LAK on r2SCAN geometries gives an O atom (bonded to 3 In and 1 Zn; 2.95 Å from the defect) at interstitial H (charge +1; as a hydroxyl; nearest metals Zn at 2.5 Å, Ga at 2.7 Å, In at 2.8 Å, Zn at 2.9 Å and Zn at 3.0 Å) in amorphous InGaZnO4 with a low mass density of 5.53 g cm⁻³ (remark: such values missed their lab check; a learned potential made the glass) a ¹⁷O quadrupole coupling C_Q (eQV_zz/h) of -2.57 MHz.